Calculated properties

Formula; Symmetry; Functional; Result
ZnGaON; R3m, rhombohedral; r²SCAN+rVV10; "ρ 5.98 g/cm^3; energy relative to competing phases 8 meV atom⁻¹; E_coh per atom 4.28 eV atom⁻¹"
Ba3Ag2O2; Pnma; r²SCAN+rVV10; "ρ 5.12 g/cm^3; energy relative to competing phases 232 meV atom⁻¹; E_coh per atom 4.17 eV atom⁻¹; D(E_F) 0.17 per eV per atom"
Ba2Mg4Ge3; P-62m, hexagonal; r2SCAN; "ρ 4.19 g/cm^3; energy relative to competing phases 7 meV atom⁻¹; E_coh per atom 3.05 eV atom⁻¹"
NiGe2 (nickel digermanide); Cmce, orthorhombic; r2SCAN; "ρ 7.65 g/cm^3; energy relative to competing phases 85 meV atom⁻¹; E_coh per atom 4.21 eV atom⁻¹; D(E_F) 0.37 per eV per atom"
Mg4TeSe3; P-6m2, hexagonal; r2SCAN; "ρ 4.36 g/cm^3; energy relative to competing phases 64 meV atom⁻¹; E_coh per atom 3.39 eV atom⁻¹"
Rb31Ga(BF4)2Br24Cl6; Cmm2; r²SCAN+rVV10; "ρ 3.32 g/cm^3; energy relative to competing phases 22 meV atom⁻¹; E_coh per atom 3.47 eV atom⁻¹"
Sc2ZrTlP2S2; R-3m, rhombohedral; r2SCAN; "ρ 5.10 g/cm^3; energy relative to competing phases 9 meV atom⁻¹; E_coh per atom 5.17 eV atom⁻¹; D(E_F) 0.20 per eV per atom"
Sr2CO4; Pnma, orthorhombic; r2SCAN; "ρ 4.96 g/cm^3; energy relative to competing phases 58 meV atom⁻¹; E_coh per atom 5.76 eV atom⁻¹"
Sr2ZrGeO6; I4/m, tetragonal; r2SCAN; "ρ 5.82 g/cm^3; energy relative to competing phases 3 meV atom⁻¹; E_coh per atom 6.07 eV atom⁻¹"
Ni2CuAl3; Cmmm, orthorhombic; r2SCAN; "ρ 6.00 g/cm^3; energy relative to competing phases 12 meV atom⁻¹; E_coh per atom 4.54 eV atom⁻¹; D(E_F) 0.28 per eV per atom"
GdHfTaO6; Pna21, orthorhombic; HSE06; "ρ 8.90 g/cm^3; energy relative to competing phases 11 meV atom⁻¹"
Na4RuPt6Bi6; Im-3m, cubic; r²SCAN+rVV10; "ρ 12.47 g/cm^3; E_coh per atom 3.97 eV atom⁻¹; D(E_F) 0.362 per eV per atom"